1. Ca₂P₂S₆ in P2₁/c, No. 14, substitutional As impurity at the S site (As_S), site 4e at 0.27 0.69 0.95: HSE06 (remark: further charges may be stable) transition level above valence band (+3/+1) 0.53 eV, transition level below conduction band (+3/+1) 3.70 eV, transition level above valence band (+1/0) 1.59 eV, transition level below conduction band (+1/0) 2.63 eV, transition level above valence band (0/-1) 1.83 eV, transition level below conduction band (0/-1) 2.40 eV